DFT results

* atomic Cl adsorbed on bare cubic TaN(100), distorted, coverage 0.65 per nm²: vdW-DF2 (remark: the thin slab distorts; the surface is metastable, as it has a lower form) shortest bond from adsorbate Cl to surface Ta 2.43 angstrom